Computed values

Formula & Space group & System & measured & Theory & Remark & Result \\
\hline
AgCu2Al3 & P2/m & - & - & DFT-PBEsol & - & B_0 115 GPa \\
Ta2NbIr & Fm-3m & neutral Ir-on-Nb antisite, 32-atom cell & - & DFT-PBEsol & - & density of states within about 0.4 eV of the Fermi energy 0.667 states/eV per atom \\
B2 ScAl & - & Au substituting for Al (AuAl), 1 in 16 & - & r2SCAN+SOC & - & density of states within about 0.4 eV of the Fermi energy 0.513 states/eV per atom \\
chromium monosilicide (CrSi) & P213 & - & formation enthalpy = -15 kcal/mol (298 K) & DFT (LDA) & doubtful: it includes the strain energy of another functional's geometry & heat of formation -0.3 eV per atom \\
carborundum (SiC) & Pmma & - & - & DFT-PBEsol & - & density of states within about 0.2 eV of the Fermi energy 0.144 states/eV per atom \\
NbWO4 & P-6m2 & Sb substituting for Nb (SbNb), 1 in 4 & - & r2SCAN+SOC & - & density of states within about 0.4 eV of the Fermi energy 0.257 states/eV per atom \\
In3AlGaN2As3(010) surface & Cm & 7.8 Å film & - & PET-OMat-S+D3(BJ) (machine-learned potential) & - & surface energy per unit area 0.7 J/m² \\
L11 NiCu & R-3m & (11-20) surface, 6.2 Å film & - & DFT (LDA) & - & density of states within about 0.2 eV of the Fermi energy 1.238 states/eV per atom \\
AlN & F-43m & - & AlN (hexagonal, P63mc): formation enthalpy = -318 kJ/mol, or -1.65 eV/atom (298.15 K) & LAK & doubtful: it includes the strain energy of another functional's geometry & heat of formation -1.6 eV per atom \\
Mg3Zn2O5 & R-3m & Cu substituting for Mg (CuMg) (site 1 of 2), 1 in 12 & - & DFT-PBE & - & unit-cell edge length a 3.030 Å; lattice parameter c 37.13 Å; average nearest-neighbor distance at the 6-coordinate dopant site 2.160 Å; relative change in volume per atom 0.093 % \\
PtSSe & P21/m & sheet, 1 layer & - & PBE+rVV10L & - & calculated minimum direct band gap 1.685 eV \\
GST225 (Ge2Sb2Te5) & Cm & (010) facet, 6.1 Å film & Ge2Sb2Te5 (hexagonal): optical gap = 0.5 eV (degenerate p-type, Burstein-Moss shifted) & hybrid DFT (HSE06) & - & calculated energy gap 1.0 eV \\